Compound; Case; Functional; Remark; E_pot relative to the resting slab plus the isolated projectile [eV]
β-Si3N4(0001), bare and reconstructed; one impact of a neutral 5 eV Cl atom, incidence along the surface normal, lateral distance 1.78 Å to the N atom 0.8 Å below the top and 0.46 Å to the Si atom 1.9 Å below the top, slab temperature 0 K, at peak projectile force; r2SCAN; "not checked against measurements; one trajectory, not a mean"; 2.92
initially bare Si(100), with buckled dimers (p(2×2)), after adding 13.5 F per nm²; one impact of a neutral 25 eV H atom, incident along the normal, on a line that passes 0.72 Å from F 1.0 Å above the top and 1.81 Å from Si 0.2 Å below the top, slab at 0 K, at the moment of the greatest force on the projectile; RPBE on r2SCAN geometries; "not checked against measurements; one trajectory, not a mean"; 14.92